DFT results

compound & symmetry & method & volume [Å³ per atom] \\
\hline
orthorhombic ordered Si0.5Ge0.5 & Pnnm & PET-OMAD-S (machine-learned potential) & 21 \\